GaAs, doped with 10^18.5 cm⁻³ Ge, grown at 480 °C with anion share 0.8 by VASP (PBEsol with hybrid band edges) -> log₁₀(compensating charge density/cm⁻³) 18.2, log₁₀(solubility/cm⁻³) 18.91, thermodynamic supersaturation -0.0618 eV
GaSb, doped with 10^19.62 cm⁻³ Be, grown at 400 °C with anion share 0.45 by our DFT code (r2SCAN) (remark: an upper limit) -> log₁₀(compensating charge density/cm⁻³) 12